formula & space group & case & method & remark & result \\
\hline
Ag2SiTe3 & Cmc21 & - & B3PW91 & - & theoretical band-gap energy 1.64 eV \\
PdNb2Se6 & C2/m & - & hybrid DFT (HSE06) & - & mean density of states in a window of roughly ±0.4 eV centred on EF 0.133 states/eV per atom \\
GeHfO3 & R3m & (11-20) slab, 5.8 Å thick film & DFT (PBEsol) & - & theoretical band-gap energy 3.31 eV \\
SnGe5 & P21 & neutral native Ge interstitial, 24-atom simulation cell, Sn-rich chemical potentials & DFT (PBEsol) & - & E_form 1.61 eV \\
Hf2TaPt9 & P4/mmm & - & vdW-DF & - & mean density of states in a window of roughly ±0.4 eV centred on EF 0.651 states/eV per atom \\
HfVGa & Imma & W replacing vanadium, 1 of 12 replaced & DFT (PBEsol) & doubtful: it relaxed to a cell whose proportions differ from the given one's by over 8% & substitution energy E_sub 0.21 eV \\
V4InGaC2 & P-6m2 & (11-20) slab, 4.4 Å thick film & HSEsol & - & theoretical band-gap energy 0.00 eV \\
fcc Rh & - & Si on a lattice site, 1 of 27 replaced & HSEsol & - & mean density of states in a window of roughly ±0.4 eV centred on EF 0.845 states/eV per atom \\
SrHfB2C2 & P-3m1 & (11-20) slab, 8.9 Å thick film & DFT (PBEsol) & - & mean density of states in a window of roughly ±0.2 eV centred on EF 0.354 states/eV per atom \\
VSn2PtS8 & Cm & sheet, 1 monolayer & DFT-LDA & doubtful & valence band maximum below the vacuum level 5.79 eV \\
Zr3Ti2C4N & Imm2 & - & PET-OMat-S (machine-learned potential) & - & heat of formation -1.04 eV/atom \\
In2Si2O7 & C2/m & Se substituting for In, 1 in 6 & DFT (r2SCAN) & - & net spin magnetic moment per cell 1 Bohr magnetons; largest single-site spin moment (m_max) 0.354 Bohr magnetons \\
FeBiO4 & Cmmm & neutral O interstitial, 24-atom cell & DFT (r2SCAN) & - & maximum host-atom displacement Δr_max 0.721 Å \\
NiPSe3 & C2/m & sheet, 1 monolayer & hybrid DFT (HSE06) & not the ground state & net magnetization 0.40 μB per atom \\
Zr2TaMoC4 & P2/m & - & PBEsol+DMFT & - & largest paramagnetic-state d-shell local moment at long times 0.131 Bohr magnetons; maximum instantaneous local moment of a d shell 1.744 Bohr magnetons; QP mass enhancement 1.058 \\
YCuIn & P-62m & - & DFT (PBEsol) & - & heat of formation -0.47 eV/atom \\